HSE06 run on wurtzite AlN in P63mc, vacancy of N, net spin 1 μB at charge +2 and 0 μB at charge +1 (remark: such energies were too low in their lab check) finished: classical (Franck-Condon) emission energy for radiative electron capture at charge +2 = 3.42 eV, vertical valence-band-to-defect transition energy, initial charge +2 = 2.17 eV
rev-vdW-DF2 run on BH₃/NiSi(010), clean surface, Pnma setting (b shortest), intact molecule, surface coverage 0.89 nm^-2 (remark: may include a relaxation of the slab itself; the thin slab distorts; the surface is metastable, as it has a lower form) finished: minimum B-Ni distance between adsorbate B and surface Ni = 2.14 angstrom
r²SCAN run on wurtzite GaN alloyed with Lu at 25% of the cation sites, 0 GPa, Ga₃₆Lu₁₂N₄₈ quasirandom supercell, single configuration (remark: not checked against measurements) finished: a-axis length = 3.319 angstrom, lattice constant c = 5.258 angstrom
TASK run on Ga dangling bond (backed by three As) with added H near the interface of HfO2 on GaAs(110), 0.9 Å deep in GaAs, from interface 1 at its top (110) face bordering HfO₂ (remark: one site in one model; shallow levels aren't counted; a lower structure may be missing) finished: stable charge state q at E_F = E_V (GaAs) = 0.00 e, stable charge state for the Fermi level at the GaAs conduction band minimum = -2 e
r²SCAN run on amorphous In-Ga-Zn oxide (In:Ga:Zn = 2:1:1), O atom (of a hydroxyl; neighbours In at 2.24 Å (which has 5 O), In at 2.29 Å (6 O), In at 2.31 Å (5 O); H at 0.986 Å; 0.99 Å from the defect) at an O vacancy holding two H (charge +2; as one H on metal and a hydroxyl; the missing O was bonded to 1 In, 1 Ga and 1 Zn; nearest metals Ga at 1.8 Å, Zn at 2.1 Å, In at 2.1 Å, Ga at 3.0 Å and Zn at 3.6 Å) (remark: such values missed their lab check; a learned potential made the glass; includes a lasting rearrangement of the glass) finished: ¹⁷O NMR quadrupolar coupling parameter C_Q = -4.65 MHz, asymmetry parameter η of the electric field gradient tensor = 0.52
HSE06 (relaxed in HSE06) run on interstitial hydrogen in amorphous InGaZnO₄ quenched at 3 K/ps (remark: a learned potential made the glass; not checked against measurements; in r2SCAN it would probably ionise first at some sites) finished: SD over sites of the lowest one-hop barrier, H moving among the metal atoms, q = -1 = 0.36 eV
PBEsol ΔSCF on r2SCAN geometries run on orthorhombic Hf0.5Zr0.5O2 between TiN(111) electrodes, O atom (bonded to 2 Hf at 2.13 to 2.62 Å and 3 Ti at 2.17 to 2.19 Å; 1.3 Å outside the electrode's outer plane that the polarization points away from) in a stack (remark: atoms' shifts narrowly missed their lab check; one small model of the interface; the stack's own moments are left out; the oxide's binding energies are probably too high) finished: oxygen 1s photoelectron binding energy E_b below the Fermi level, calibrated to one experimental reference line = 531.49 eV
PBEsol on rescaled r2SCAN geometries run on ScAl₃ in Pm3̄m, free-standing [111] NW (diameter 1.68 nm), Al₆₉Sc₂₃ per period, 92 atoms in total finished: DOS at E_F = 0.486 states/(eV atom)
r²SCAN run on Ag in Fm3̄m, substitutional Co on the Ag site at the (111) intrinsic stacking fault finished: QTAIM charge of Co in the site adjacent to the fault plane = 0.31 e, nearest-neighbor distance of Co on the site nearest the fault plane = 2.84 angstrom, Bader charge of Co far from the fault = 0.32 e, shortest bond length of Co in the bulk-like region away from the fault = 2.857 angstrom, V_rel (far from the fault) = -4.4 Å3
r2SCAN+rVV10 run on OH-terminated amorphous SiO₂ (4.1 OH nm⁻²), Cl atom (in Cl2Zr; bonded to Zr; one of 2 alike) of the adsorbed product of the step O-H* + O-ZrCl3* → (O)2ZrCl2* + HCl (earlier: ZrCl4 binds at O-H and loses Cl as HCl), adsorption density 0.69 nm⁻² (remark: one small patch, and a learned potential made the glass; the surface is metastable, as it has a lower form; the product may have lower forms) finished: Cl–Zr bond length = 2.35 angstrom, height relative to the topmost heavy atom of the surface before adsorption = 2.7 angstrom
rev-vdW-DF2 run on *CH₂CHCHO + *O → *CH₂CHCO + *OH on Ru(0001) finished: r(C···H) of the scissile bond in the transition structure = 1.56 angstrom, TS H···O distance (bond formation) = 1.34 angstrom, magnitude of the imaginary frequency at the transition state in the rigid-slab approximation = 1498 1/cm, net QTAIM charge on the adsorbate in the transition state = -1.38 e, zero-point energy correction to the forward activation energy = -0.16 eV
HSE06-D3//r2SCAN+rVV10 run on WF₆ adsorbed on bare bixbyite-structured In₂O₃(111), intact molecule, surface coverage 0.56 nm^-2 (remark: not checked against measurements; at best metastable, as a reacted form is lower in r2SCAN+rVV10) finished: E_slab+ads − E_slab − E_ads,free = -2.01 eV